[r2SCAN+U] NaNi2AtO6 (space group R3, rhombohedral): Bader partial charge averaged over Na sites = 0.88 e, Bader partial charge averaged over Ni sites = 1.36 e, Bader partial charge averaged over At sites = 3.19 e, Bader partial charge averaged over O sites = -1.13 e
[r2SCAN] CaTi4Ir5 (space group P4/mmm): Bader partial charge averaged over Ca sites = 1.28 e, Bader partial charge averaged over Ti sites = 1.57 e, Bader partial charge averaged over Ir sites = -1.51 e
[r2SCAN] Ni-Pd-Al compound Ni3PdAl4 (space group P4/mmm, tetragonal): Bader partial charge averaged over Ni sites = -1.70 e, Bader partial charge averaged over Pd sites = -2.25 e, Bader partial charge averaged over Al sites = 1.83 e
[r2SCAN] Ca-Au-Sn compound Ca3Au4Sn4 (space group Immm, orthorhombic): Bader partial charge averaged over Ca sites = 1.43 e, Bader partial charge averaged over Au sites = -1.26 e, Bader partial charge averaged over Sn sites = 0.18 e
[r2SCAN] HfTaNb2C4 (hafnium tantalum niobium carbide) (space group P2/m, monoclinic): Bader partial charge averaged over Hf sites = 2.03 e, Bader partial charge averaged over Ta sites = 2.03 e, Bader partial charge averaged over Nb sites = 1.84 e, Bader partial charge averaged over C sites = -1.94 e
[r2SCAN] BaZnSi3O8 (space group P-1): Bader partial charge averaged over Ba sites = 1.69 e, Bader partial charge averaged over Zn sites = 1.38 e, Bader partial charge averaged over Si sites = 3.33 e, Bader partial charge averaged over O sites = -1.63 e
[r2SCAN] SrNiRhSb2 (space group P4/nmm): Bader partial charge averaged over Sr sites = 1.41 e, Bader partial charge averaged over Ni sites = -0.26 e, Bader partial charge averaged over Rh sites = -0.89 e, Bader partial charge averaged over Sb sites = -0.13 e
[r2SCAN] Ta-Mo-Pt compound Ta5Mo4Pt (space group P4/mmm, tetragonal): Bader partial charge averaged over Ta sites = 0.75 e, Bader partial charge averaged over Mo sites = -0.56 e, Bader partial charge averaged over Pt sites = -1.54 e
[r2SCAN] Sc-Pt-Ga compound ScPt3Ga2 (space group P63/mmc, hexagonal): Bader partial charge averaged over Sc sites = 1.74 e, Bader partial charge averaged over Pt sites = -1.05 e, Bader partial charge averaged over Ga sites = 0.70 e
[r2SCAN] Ba2Ni2Al (space group C2/c): Bader partial charge averaged over Ba sites = 1.05 e, Bader partial charge averaged over Ni sites = -1.43 e, Bader partial charge averaged over Al sites = 0.75 e
[r2SCAN] EuAu2 (space group Imma): Bader partial charge averaged over Eu sites = 1.43 e, Bader partial charge averaged over Au sites = -0.71 e
[r2SCAN+rVV10] Rb3La2BiSe6 (space group C2/m): Bader partial charge averaged over Rb sites = 0.79 e, Bader partial charge averaged over La sites = 1.86 e, Bader partial charge averaged over Bi sites = 1.20 e, Bader partial charge averaged over Se sites = -1.21 e
[r2SCAN] Zr2GaC (zirconium gallium carbide) (space group R3m, rhombohedral): Bader partial charge averaged over Zr sites = 1.61 e, Bader partial charge averaged over Ga sites = -1.03 e, Bader partial charge averaged over C sites = -2.19 e
[r2SCAN+rVV10] Hf-Zr-Bi compound HfZr3Bi4 (space group Pmmn, orthorhombic): Bader partial charge averaged over Hf sites = 1.11 e, Bader partial charge averaged over Zr sites = 1.17 e, Bader partial charge averaged over Bi sites = -1.16 e
[r2SCAN] Au-Sn compound AuSn2 (space group Pnnm, orthorhombic): Bader partial charge averaged over Au sites = -1.00 e, Bader partial charge averaged over Sn sites = 0.50 e
[r2SCAN] YIrPO (space group P4/nmm, tetragonal): Bader partial charge averaged over Y sites = 2.14 e, Bader partial charge averaged over Ir sites = -0.45 e, Bader partial charge averaged over P sites = -0.26 e, Bader partial charge averaged over O sites = -1.42 e